compound  system  functional  remark  result
surface reaction SiCl3_ads → SiCl2_ads + Cl_ads on single-crystal Rh(100)  -  RPBE//rev-vdW-DF2  -  energy barrier for the surface reaction from the adsorbed initial state 0.05 eV
dissociation of adsorbed CH3CH(CH3)OH into CH3CH(CH3)O* and H* on Ir(111) bearing 1.9 hexafluoroacetylacetonate per nm²  1.61 nm² cell, hfac: hexafluoroacetylacetonate  RPBE//rev-vdW-DF2  the reactant is unbound in this method, so this means little  energy barrier for the surface reaction from the adsorbed initial state 0.58 eV
reaction Mo((CH3)3CN)2Cl2* → Mo((CH3)3CN)2Cl* + Cl* on Mo(110) precovered with 14.3 Zn per nm²  lateral cell area: 1.75 nm²  rev-vdW-DF2  this method missed its lab check on clean surfaces' barriers; an adsorbed state may be short-lived  energy barrier for the surface reaction from the adsorbed initial state 0.01 eV
the reaction Ru(cymene)(chd)* → Ru(chd)* + cymene* on Ru(10-15) precovered with 0.6 cymene per nm²  1.69 nm² cell, chd: 1,3-cyclohexadiene, cymene: p-cymene  optB88-vdW//rev-vdW-DF2  the same calculation in rev-vdW-DF2 missed its lab check on clean surfaces' barriers; an adsorbate's ring lies on the surface, and has nearly left its metal; it may split as it lands; the barrier may be far too high, as the path may not begin at the reactant's lowest pose; the search may have missed a lower arrangement of the layer  energy barrier for the surface reaction from the adsorbed initial state 0.72 eV
surface reaction Al(CH3)F_ads → Al(CH3)_ads + F_ads on single-crystal Pt(111)  -  r2SCAN+rVV10//rev-vdW-DF2  the same calculation in rev-vdW-DF2 missed its lab check; a bond is so stretched that an adsorbate may be little more than its pieces  energy barrier for the surface reaction from the adsorbed initial state 2.13 eV
surface reaction CH2OH_ads → CHOH_ads + H_ads on RuAl(110), Al/Ru termination  -  RPBE//rev-vdW-DF2  -  energy barrier for the surface reaction from the adsorbed initial state 0.09 eV
H-transfer step SiH3OC(CH3)(CHC(CH3)(O))* → SiH2OC(CH3)(CHC(CH3)(O))* + H* on the Ni/Si-terminated NiSi(010) surface (axes b < a < c)  -  rev-vdW-DF2  this method missed its lab check; a lower, chelated state may have been missed; the barrier may be too low, as DFT didn't follow the whole path  energy barrier for the surface reaction from the adsorbed initial state 0.14 eV
the reaction H2* → 2 H* on Al/Sc-terminated Al3Sc(111) precovered with 8.6 Cl per nm²  1.16 nm² cell  r2SCAN+rVV10//rev-vdW-DF2  the same calculation in rev-vdW-DF2 missed its lab check on clean surfaces' barriers  energy barrier for the surface reaction from the adsorbed initial state 0.44 eV; reverse activation barrier from the separately adsorbed products 1.16 eV; E_TS relative to the gas-phase reactant 0.39 eV
surface reaction AlH3Cl* → AlH3* + Cl* over η2-CuAl(001) (Al/Cu termination, b < c < a setting)  -  rev-vdW-DF2  this method missed its lab check; an earlier saddle may be higher  energy barrier for the surface reaction from the adsorbed initial state 0.30 eV
reaction HfCpNCl* → HfCpN* + Cl* on Hf/N-terminated HfN(100)  -  optB88-vdW//rev-vdW-DF2  the same calculation in rev-vdW-DF2 missed its lab check  energy barrier for the surface reaction from the adsorbed initial state 0.77 eV
the reaction MoOBr2* → MoOBr* + Br* on Si-terminated Mo3Si(110) precovered with 11.8 O per nm²  1.35 nm² cell  r2SCAN+rVV10//rev-vdW-DF2  the same calculation in rev-vdW-DF2 missed its lab check on clean surfaces' barriers; the surface itself rearranges; the layer rearranges into a higher form than its reference, and a lower one may exist; the layer has a lower arrangement that the search missed; the saddle has no imaginary mode on a rigid slab  energy barrier for the surface reaction from the adsorbed initial state 0.22 eV
reaction AlH(iPr-amd)* → Al(iPr-amd)* + H* on Al-terminated NiAl(100)  iPr-amd: N,N'-diisopropylacetamidinate  optB88-vdW//rev-vdW-DF2  the same calculation in rev-vdW-DF2 missed its lab check  energy barrier for the surface reaction from the adsorbed initial state 1.30 eV
CH3CH2CH2* → CH3CHCH2* + H* on the Si/Ti-terminated C54-TiSi2(131) surface (lattice parameters a < b < c)  -  optB88-vdW//rev-vdW-DF2  the same calculation in rev-vdW-DF2 missed its lab check  energy barrier for the surface reaction from the adsorbed initial state 0.65 eV
carbon-depositing step CNH2* → NH2* + C* on silicon-terminated Mo5Si3(110)  -  r2SCAN+rVV10//rev-vdW-DF2  the same calculation in rev-vdW-DF2 missed its lab check  energy barrier for the surface reaction from the adsorbed initial state 1.87 eV
the reaction Al(CH3)F2* → Al(CH3)F* + F* on Al-terminated D023-ZrAl3(110)  -  r2SCAN+rVV10//rev-vdW-DF2  the same calculation in rev-vdW-DF2 missed its lab check  energy barrier for the surface reaction from the adsorbed initial state 0.55 eV; E_TS relative to the gas-phase reactant -1.72 eV